Crystal; Space group; Case; Method; Heat of solution of Zr [eV]; Heat of solution of Zr at saturation [eV]; Change of volume by one atom of Zr [Å³]
Co6Si2B; P-62m; dilute Zr solute; r²SCAN; 0.04; 1.98; 10.0
W2N; P6_3/mmc; dilute Zr dopant; r²SCAN; -0.67; 2.28; 4.9